DFT results

isolated Cs⁰–Os⁰ atom pair, lowest electronic state found, head-on collision, by centre-of-mass energy by scalar-relativistic LDA (remark: not checked against measurements) → distance of closest approach (at 300 eV) 1.016 Å, distance of closest approach (at 1000 eV) 0.764 Å, distance of closest approach (at 3000 eV) 0.563 Å
hydroxyl-terminated monoclinic-phase HfO2(001) carrying 7.6 bridging OH groups per nm², after 1.9 OH groups per nm² were each replaced by one Cl, 1.05 nm² cell by r2SCAN+rVV10 (remark: from a provisional projection) → mean Cl-Hf ICOHP (added Cl bonded to 1 Hf) -4.19 eV, mean Cl-Hf bond order ICOBI (added Cl bonded to 1 Hf) 0.66
diamond cubic silicon (#227), Pt_Si center, in its lowest form at each charge by HSE06 (remark: a charge isn't stable at this strain) → change in formation energy at -2% biaxial strain in the (001) plane in the most favourable orientation (charge +2, Fermi level at the valence band top) 151 meV, change in formation energy at +2% biaxial strain in the (001) plane in the most favourable orientation (charge +2, Fermi level at the valence band top) 316 meV, change in formation energy at -1% strain under uniaxial stress along [110] in the most favourable orientation (charge +2, Fermi level at the valence band top) 142 meV, change in formation energy at +1% strain under uniaxial stress along [110] in the most favourable orientation (charge +2, Fermi level at the valence band top) 78 meV
reactant complex of the gas-phase oxidative addition Rh(C2H4)(acac) + H2O → RhH(C2H4)(acac)(OH), singlet; acac: acetylacetonate by ωB97M-V//ωB97X-D3(BJ) (remark: not checked against measurements) → enthalpy at 298 K relative to the separated reactants -92.8 kJ/mol